First-principles data

compound  case  functional  remark  ⁷¹Ga C_Q [MHz]  EFG asymmetry parameter η
amorphous InGaZnO4  Ga atom (bonded to 4 O; 2.37 Å from the defect) at interstitial H (charge +1; as a hydroxyl; nearest metals Ga at 2.4 Å, Ga at 2.6 Å, In at 2.7 Å, In at 2.8 Å and In at 2.8 Å)  r2SCAN  such values missed their lab check; a learned potential made the glass  -30.1  0.36